Calculated properties

At the r2SCAN+rVV10 level, the reaction H(surface) + HCl(g) → Cl(surface) + H2(g) on Si(100)-(2×1), with one H on each dimer atom, after replacing 6.8 H per nm² by Cl (1.18 nm² cell) (remark: this method missed its lab check on metals) shows a mean energy change of the reaction on going from zero to this coverage of -0.81 eV and an interval-averaged reaction energy (coverage from 5.1/nm² to the current coverage) of -0.77 eV.